{"formula": "IrRh3Ca2Sb4", "sg": "#115", "xc": "r²SCAN", "density of states at the Fermi level with spin-orbit coupling [per eV per atom]": 0.55}
{"formula": "SnLa3Sb2", "sg": "#71", "xc": "r2SCAN+rVV10", "density of states at the Fermi level with spin-orbit coupling [per eV per atom]": 0.54}
{"formula": "ZnHfSi", "sg": "#62", "xc": "r²SCAN", "density of states at the Fermi level with spin-orbit coupling [per eV per atom]": 0.14, "cohesive energy with SOC [eV per atom]": 4.55}
{"formula": "Mg5LaSb4", "sg": "#164", "xc": "r2SCAN+rVV10", "density of states at the Fermi level with spin-orbit coupling [per eV per atom]": 0.25}
{"formula": "AlTeS2", "sg": "#166", "xc": "r²SCAN", "density of states at the Fermi level with spin-orbit coupling [per eV per atom]": 0.29}
{"formula": "InTaCo2", "sg": "#225", "xc": "r²SCAN", "density of states at the Fermi level with spin-orbit coupling [per eV per atom]": 0.20}
{"formula": "Pt5Sc4Sr", "sg": "#123", "xc": "r²SCAN", "density of states at the Fermi level with spin-orbit coupling [per eV per atom]": 0.48}
{"formula": "In2HgY", "sg": "#123", "xc": "r²SCAN", "density of states at the Fermi level with spin-orbit coupling [per eV per atom]": 0.33}
{"formula": "Ag2SrGeTe4", "sg": "#23", "xc": "r2SCAN+rVV10", "density of states at the Fermi level with spin-orbit coupling [per eV per atom]": 0.05}
{"formula": "WMo2", "sg": "P-1", "xc": "r²SCAN", "density of states at the Fermi level with spin-orbit coupling [per eV per atom]": 0.47}
{"formula": "SnNi2Gd6", "sg": "#71", "xc": "r²SCAN", "density of states at the Fermi level with spin-orbit coupling [per eV per atom]": 0.60}
{"formula": "La3Pt5Si", "sg": "Imma", "xc": "r²SCAN", "density of states at the Fermi level with spin-orbit coupling [per eV per atom]": 0.49, "cohesive energy with SOC [eV per atom]": 5.82}
{"formula": "Ti2Au3Zn", "sg": "P-3m1", "xc": "r²SCAN", "density of states at the Fermi level with spin-orbit coupling [per eV per atom]": 0.57}
{"formula": "TaY2C2", "sg": "#15", "xc": "r²SCAN", "density of states at the Fermi level with spin-orbit coupling [per eV per atom]": 0.39, "cohesive energy with SOC [eV per atom]": 6.75}
{"formula": "Th2CuC2", "sg": "I4/mmm", "xc": "r²SCAN", "density of states at the Fermi level with spin-orbit coupling [per eV per atom]": 0.40}
{"formula": "Zn2Au6Pd", "sg": "#12", "xc": "r²SCAN", "density of states at the Fermi level with spin-orbit coupling [per eV per atom]": 0.26}